Calculated properties

At the r²SCAN level, PdAu2Ga [Fmmm] shows a formation energy of -0.3 eV/atom.